First-principles data

Compound  Case  Functional  Remark  Result
NH3 adsorbed on Mo(110) precovered with 5.3 Cl per nm²  1.12 nm² cell  rev-vdW-DF2  -  net Bader charge on the adsorbate 0.09 e; work function change on adsorption -0.47 eV; highest harmonic wavenumber of the adsorbate 3435 cm-1
SiCl3 bound to the Si-terminated (210) face of HfSi (unit cell with b < c < a)  -  rev-vdW-DF2  -  net Bader charge on the adsorbate -0.83 e; work function change on adsorption (one adsorbate per 1.07 nm²) 0.52 eV; highest harmonic wavenumber of the adsorbate 494 cm-1
O3 adsorbed on bare In0.5Ga0.5As(110)  coverage 0.69 per nm², intact  r²SCAN+rVV10  the alloy is an ordered stand-in; at best metastable, as a reacted form is lower in r2SCAN+rVV10  net Bader charge on the adsorbate -1.24 e; vacuum level shift on adsorption 0.32 eV
SiH3 adsorbed on W(110)  -  rev-vdW-DF2  -  net Bader charge on the adsorbate -0.51 e; work function change on adsorption (one adsorbate per 1.14 nm²) -0.14 eV; highest harmonic wavenumber of the adsorbate 2138 cm-1
SnCl2 adsorbed on α-cristobalite SiO2(101) with 4.9 × 10¹⁴ single silanols per cm²  molecular adsorption, coverage 0.61 nm⁻²  r²SCAN+rVV10  -  net Bader charge on the adsorbate 0.00 e; vacuum level shift on adsorption -0.01 eV
Hf(NH)F4 adsorbed on Hf/N-terminated HfN(100)  -  rev-vdW-DF2  the program warned about an electronic state  net Bader charge on the adsorbate -1.50 e; work function change on adsorption (one adsorbate per 1.03 nm²) 1.18 eV; highest harmonic wavenumber of the adsorbate 3438 cm-1
C2H4 on CH-precovered Ru(0001) (9.8 CH/nm²)  lateral cell area: 1.02 nm²  rev-vdW-DF2  -  net Bader charge on the adsorbate -0.22 e; work function change on adsorption -0.31 eV; highest harmonic wavenumber of the adsorbate 3071 cm-1
Co(CO) adsorbed on Co/Si-terminated CoSi(100) precovered with 8.5 SiCl per nm²  1.17 nm² cell  rev-vdW-DF2  the layer rearranges into a higher form than its reference, and a lower one may exist; the search may have missed a lower arrangement of the layer  net Bader charge on the adsorbate -0.61 e; work function change on adsorption -0.12 eV; highest harmonic wavenumber of the adsorbate 1980 cm-1